DFT results

We ran r2SCAN on the (10-12) facet of SrZnGa (P63/mmc) and found that its work function is 3.4 eV. When Sc5CN4 (I4/m) is calculated with r2SCAN, the root-mean-square Fermi velocity is 4.16 10⁵ m/s, the plasma frequency along a is 2.71 eV, the plasma frequency along b is 2.71 eV and the plasma frequency along c is 4.32 eV. When the (11-2) surface of Fe7GaAl4 (Cm) is calculated with r2SCAN, the surface energy is 2.0 J/m2. When ZnBeTe2 (I-42d) (carriers: electrons) is calculated with PBEsol, with the gap widened to HSE06's, the electronic permittivity with the gap widened to HSE06's is 7.3 and the static permittivity with the gap widened to HSE06's is 9.3. We ran r²SCAN, with a core hole on Na4Au3Al (I4/mcm) and found that its mean Al 2p3/2 binding energy with a core hole is 72.69 eV and its range of the Al 2p3/2 binding energies over the sites is 0.00 eV. We ran r²SCAN with the gap of HSE06, with independent particles on MgAl2SiN4 (I-42m) and found that its highest principal refractive index at 1550 nm is 2.03. When NiTiWO6 (P42nm) (temperature: 300, grain: 50) is calculated with HSE06 (remark: without scattering by spins), the lattice thermal conductivity in its best direction at 300 K by the Boltzmann equation in HSE06 is 5.37 W/(m K), the mean lattice thermal conductivity with one isotope of each element at 300 K by the Boltzmann equation in HSE06 is 4.70 W/(m K), the lattice thermal conductivity along a at 300 K by the Boltzmann equation in HSE06 is 4.54 W/(m K), the lattice thermal conductivity along b at 300 K by the Boltzmann equation in HSE06 is 4.20 W/(m K) and the lattice thermal conductivity along c at 300 K by the Boltzmann equation in HSE06 is 5.34 W/(m K). We ran r2SCAN on ZrBe2 (P6/mmm) and found that its density is 4.43 g/cm³, its energy above competing phases is 23 meV/atom, its cohesive energy is 4.62 eV/atom and its states at Fermi level is 0.56 per eV per atom. Experiment gives ZrBe2 (P6/mmm) a density of 4.429 g/cm³ (X-ray density). When Bi2O2Te (I4/mmm) is calculated with r²SCAN+rVV10, the density is 9.58 g/cm³, the energy above competing phases is -32 meV/atom and the cohesive energy is 3.68 eV/atom. When Y2Be2GeO7 (P-421m) is calculated with r2SCAN, the computed band gap is 5.4 eV. We ran r²SCAN+rVV10 on the (321) facet of bcc Fe (Im-3m) and found that its work function is 4.3 eV. In the lab, Fe (Im-3m) shows a work function of 4.67 eV. When La3AgSnSe7 (P63) is calculated with AMSET without the carriers' screening of phonons (r²SCAN's bands fitted to HSE06's, with spin-orbit coupling), the mobility of electrons at 900 K by AMSET is 3 cm²/(V s), the peak power factor with electrons at 900 K by AMSET is 3.8 μW/(cm K²), the Seebeck coefficient with 10¹⁹ electrons per cm³ at 900 K by AMSET is -481 μV/K, the peak figure of merit with electrons at 900 K for an assumed lattice is 0.30, the mobility of electrons at 900 K by AMSET along the second-best axis is 1 cm²/(V s) and the rate at which polar phonons scatter electrons in the pure crystal at 900 K is 462.6 per ps. We ran r2SCAN on V6AuGa (Pm-3) and found that its shear modulus is 79 GPa and its Young's modulus is 202 GPa. When In3GaBi4 (P-43m) is calculated with r²SCAN+rVV10, the density is 8.01 g/cm³, the energy above competing phases is 85 meV/atom, the cohesive energy is 2.57 eV/atom and the states at Fermi level is 0.56 per eV per atom. When BiInS4 (P2/m) is calculated with HSE06, the computed least direct gap is 0.37 eV. When PtAg8 (I4/mmm) is calculated with r2SCAN, the bulk modulus is 117 GPa.